DFT results

| Compound | Space group | Case | Theory | Remark | Result |
|---|---|---|---|---|---|
| Pb2SnTiO6 (lead tin titanium oxide) | P4mm, #99 | - | hybrid DFT (HSE06) | - | computed VBM–CBM gap 3.50 eV |
| Li-Zn compound Li3Zn | Fm-3m, #225 | - | DFT-PBE | - | D(E) averaged from about 0.2 eV below to about 0.2 eV above EF 0.463 states/eV per atom; mean Fermi velocity ⟨vF⟩ 7.390 10⁵ m/s |
| epsilon-dititanium nitride | - | +3% strain along [100], no Poisson relaxation | DFT-PBE | - | D(E) averaged from about 0.2 eV below to about 0.2 eV above EF 0.507 states/eV per atom; strain-induced change in total energy 9.996 meV atom⁻¹; uniaxial stress σ (positive in tension) 8.352 GPa |
| LaNdH6 (lanthanum neodymium hydride) | R-3m, #166 | ε_[11-20] = -1%, uniaxial | PET-OMat-S (machine-learned potential) | - | average volume per atom 10.4 Å3/atom |
| Al4PAs3 | P3m1, #156 | - | PET-OMat-S (machine-learned potential) | - | average volume per atom 22.8 Å3/atom |
| dhcp Al | P63/mmc | +3% biaxial strain in the (0001) plane | PBE+D3(BJ) | - | lowest zone-centre optic mode frequency (negative when imaginary) 96.29 cm-1 |
| zirconium diselenide (ZrSe2) | - | sheet, uniaxially strained in-plane by +3%, normal to a shortest lattice vector | GFN1-xTB (tight binding) | - | lowest zone-centre optic mode frequency (negative when imaginary) 98.31 cm-1 |
| tantalum pentoxide (Ta2O5) | Pmmn, #59 | - | DFT-PBE | - | hole effective mass (harmonic mean over directions) 2.286 m_e |
| Mn-Pt-Ni compound Mn2PtNi | P4/mmm, #123 | - | DFT-PBEsol | not the ground state | lowest zone-centre optic mode frequency (negative when imaginary) 137.8 cm-1 |
| Sn6GeSi9 | R3m, #160 | ε_[11-20] = -1%, uniaxial | DFT-PBEsol | - | average volume per atom 25.9 Å3/atom |
| Zn4PtSeTe4 | P4mm, #99 | - | DFT-PBE | - | ΔHf -0.06 eV/atom |
| KPdIn | F-43m | at 3 GPa | DFT-PBE | - | D(E) averaged from about 0.2 eV below to about 0.2 eV above EF 0.512 states/eV per atom |